Simulation summary

- polar Pca2₁ ZrO2 with cation-site fractions of 6.25% In and 6.25% Ta, stress-free, one quasi-random Zr28In2Ta2O64 cell: r2SCAN+rVV10 CN_eff(In) 6.5, average first-shell bond length of In 2.195 Å, CN_eff(Zr) 6.7, average first-shell bond length of Zr 2.145 Å, CN_eff(Ta) 6.6, average first-shell bond length of Ta 2.044 Å
- monoclinic (P21/c) ZrO2 with In on 6.25% of the cation sites and compensating vacancies on 1.56% of the O sites, clamped to the polar phase's (001) plane at +2% biaxial strain, in its own lowest orientation, one quasi-random Zr30In2O63 cell: r2SCAN+rVV10 CN_eff(In) 6.0, average first-shell bond length of In 2.169 Å, CN_eff(Zr) 6.6, average first-shell bond length of Zr 2.138 Å, CN_eff(O) 3.4, average first-shell bond length of O 2.141 Å